Simulation summary

InNi2La (R-3m)
functional: SevenNet-l3i5 (machine-learned potential)
bulk modulus B: 82 GPa

MnTaMoIr (F-43m)
functional: PET-OMat-S (machine-learned potential)
bulk modulus B: 210 GPa

Mn5Ti4Y (P4/mmm)
functional: PET-OMat-S (machine-learned potential)
bulk modulus B: 94 GPa

Hg4SSe3 (P3m1)
functional: PET-OMat-S (machine-learned potential)
bulk modulus B: 43 GPa